Simulation summary

NiAs-type ScTe, -2.4% uniaxial strain along [11-20] | MACE-MPA-0 (machine-learned potential) | volume per atom 25 Å³ per atom